Q: What does r2SCAN+rVV10 give for a silver aluminum telluride (103)/zirconium(IV) nitride (100) stack?
A: The work of separation is 1.33 J/m², the shortest distance across is 1.84 Å and the interface dipole is 1.93 eV.

Task: estimate the r2SCAN+rVV10 with HSE06 band edges result for barium zirconate (100) with a ruthenium diboride (001) overlayer (remark: this method failed a lab check: a barrier's change between two metals on one substrate).
Answer: electron barrier 1.61 eV and hole barrier 3.07 eV

Task: estimate the r2SCAN+rVV10 result for a titanium(0001)/strontium oxide (100) stack.
Answer: shortest distance across 1.99 Å and interface dipole 4.35 eV

Task: estimate the DFT-r2SCAN result for V5B6 (space group Amm2).
Answer: bulk modulus 292 GPa

Task: estimate the r2SCAN+rVV10 result for 1L-PtSTe/1L-tungsten disulfide.
Answer: binding energy 16.1 meV/Å², spacing 3.62 Å and interface dipole -0.0968 eV

Q: What does r2SCAN+rVV10 give for a tantalum disulfide (0001)/vanadium nitride (100) stack?
A: The work of separation is 1.43 J/m², the shortest distance across is 2.52 Å and the contact potential is 2.39 eV.

Task: estimate the DFT-r2SCAN result for Pd<sub>5</sub>InTe<sub>2</sub> (space group I4/mmm).
Answer: energy of formation -0.46 eV/atom

Task: estimate the r2SCAN+rVV10 result for an iron(110)/strontium oxide (100) stack (remark: this method failed a lab check: work of separation).
Answer: work of separation 1.06 J/m²

Task: estimate the r2SCAN+rVV10 with HSE06 band edges result for cadmium bromide (0001) [4H polytype] with a silver(100) overlayer (remark: this method failed a lab check: a barrier's change between two metals on one substrate).
Answer: electron barrier 0.0969 eV and hole barrier 3.79 eV

Task: estimate the r2SCAN+rVV10 result for I4/mmm Bi2O2Se(101) on Fd-3m Si(111).
Answer: shortest distance across 1.66 Å

Q: What does DFT-r2SCAN give for TiRh4Al (space group P4/mmm)?
A: The density is 9.78 g/cm³, the cohesive energy is 5.79 eV/atom and the states at Fermi level is 0.595 per eV per atom.

Q: What does DFT-r2SCAN give for LuScO<sub>3</sub> (lutetium scandate) (space group R3c)?
A: The density is 7.10 g/cm³, the energy above competing phases is 39 meV/atom and the cohesive energy is 7.20 eV/atom.